1. bare Cu(111), surface Cu atom (bonded to 9 Cu, and to N of the adsorbate; 0.2 Å above the adsorbate-free surface's top heavy atom) beside intact adsorbed HNEt2, coverage 1.14 per nm²: PBEsol ΔSCF on r²SCAN+rVV10 geometries (remark: its lab check passed, but had no case like this) core-level Cu 2p3/2 binding energy (from the Fermi level, calibrated to one measured line) 932.48 eV, core-level Cu 2p3/2 binding-energy shift (relative to the substrate's own line) -0.33 eV